Computed values

When Ba3Co3(TeO6)(PO4)2 (P321) is calculated with r2SCAN+U, the enthalpy of formation is -2.40 eV/atom.
When RbK2AcI6 (R3) is calculated with r2SCAN+rVV10, the closest Ac–I contact distance is 3.27 Å, the closest K–I contact distance is 3.43 Å and the closest Rb–I contact distance is 3.55 Å.
When half-Heusler InLiGe (F4̄3m, cubic) is calculated with r²SCAN, the indium 5s density of states at the Fermi energy per eV per indium atom is 0.00, the indium 5p density of states at the Fermi energy per eV per indium atom is 0.00, the germanium 4s density of states at the Fermi energy per eV per germanium atom is 0.00 and the germanium 4p density of states at the Fermi energy per eV per germanium atom is 0.003.
When BaPtAl4Ge2 (R-3m) is calculated with r²SCAN, the number of electrons in occupied 4s states per Ge atom is 1.4, the barycentre of the filled part of the Ge 4s band referenced to the Fermi energy is -8.21 eV, the number of electrons in occupied 4p states per Ge atom is 3.4 and the barycentre of the filled part of the Ge 4p band referenced to the Fermi energy is -2.33 eV.
When NiZnCs₂F₆ (R3̄m, rhombohedral) is calculated with r2SCAN+U, the enthalpy of formation is -2.71 eV/atom.
When MnTi₃C₂As₂ (P3m1, trigonal) is calculated with r²SCAN, the magnetic moment at the Mn site is 2.33 Bohr magnetons.
When NpSb₂O₆ (C2/m, monoclinic) is calculated with r2SCAN+rVV10, the enthalpy of formation is -2.16 eV/atom.
We ran r²SCAN on Ru₂CrScC (P4/mmm, tetragonal) and found that its scandium 3d density of states at the Fermi energy per eV per scandium atom is 0.12, its chromium 3d density of states at the Fermi energy per eV per chromium atom is 0.18, its ruthenium 4d density of states at the Fermi energy per eV per ruthenium atom is 0.19 and its carbon 2p density of states at the Fermi energy per eV per carbon atom is 0.025.
When C₁₂H₁₃F₃N₂O₄ (P2₁, monoclinic) is calculated with r2SCAN+rVV10, the electron density-of-states effective mass is 5.6 m_e, the 300 K effective density of conduction-band states NC is 3.3e+20 per cm³, the energy offset of the second conduction band from the first is 0.01 eV, the effective mass (holes) is 13 m_e, the mdh* is 11 m_e and the effective valence band density of states (300 K) is 8.9e+20 per cm³.
When Nb₂S₂IBr (Imm2, orthorhombic) is calculated with r2SCAN+rVV10, the Bader volume averaged over Nb sites is 13.9 Å^3, the Bader volume averaged over S sites is 25.5 Å^3, the Bader volume averaged over I sites is 35.1 Å^3 and the Bader volume averaged over Br sites is 29.2 Å^3.
We ran r²SCAN on Ca4Al6WO16 (I-43m) and found that its electric field gradient Vzz at Ca is 3.54 ×10²¹ V/m², its EFG asymmetry parameter η at the Ca site is 0.00, its magnitude of the Ca quadrupole coupling constant is 3.49 MHz, its highest ν_NQR(Ca) is 0.748 MHz, its electric field gradient Vzz at Al is 1.20 ×10²¹ V/m² and its EFG asymmetry parameter η at the Al site is 0.00.
When UScMg₂N₄ (P2/m, monoclinic) is calculated with r²SCAN, the me* is 7.80 m_e.